Calculated properties

Calculations on ordered CdS0.25Se0.5Te0.25 (No. 115) with HSE06 yield a calculated electronic band gap of 1.40 eV. Calculations on Mg2GeSe4 (No. 121) with HSE06 yield a calculated electronic band gap of 3.09 eV. Experimentally, Mg2GeSe4 (orthorhombic, Pnma) has a band gap of 2.02 eV (single crystal). Calculations on PtSnHfSe6 (No. 146) ((0001)-plane biaxial strain: +2.4%, cell clamped out of plane) with vdW-DF3-opt2 yield a calculated electronic band gap of 0.28 eV. Calculations on Ti2VC2Si (P-6m2) with PBEsol yield a calculated electronic band gap of 0.00 eV. Calculations on ordered Hg0.5Zn0.5PbBi2 (No. 82) (in the HgZnSn2Bi4 lattice) with HSE06 yield a calculated electronic band gap of 0.00 eV. Calculations on VTaBa2N6 (No. 38) with PBEsol yield a calculated electronic band gap of 0.00 eV. Calculations on Zn2MgSrF8 (No. 65) ((001)-plane biaxial strain: +2.4%, cell clamped out of plane) with PBEsol yield a calculated electronic band gap of 4.61 eV. With PBEsol, we obtain for CuPt4 (No. 87) a calculated electronic band gap of 0.00 eV.